Formula & Method & P–H distance in the product (broken bond) [angstrom] & Product Mayer bond order for the broken phosphorus–hydrogen bond & Rh–P internuclear separation for the product's new bond [angstrom] & MBO(Rh–P) for the new bond in the product & Rh–H internuclear separation for the product's new bond [angstrom] & MBO(Rh–H) for the new bond in the product \\
\hline
gas-phase oxidative addition RhCp(CO) + PH3 → RhH(PH2)Cp(CO) & ωB97X-D3(BJ) & 2.54 & 0.06 & 2.33 & 0.96 & 1.55 & 0.84 \\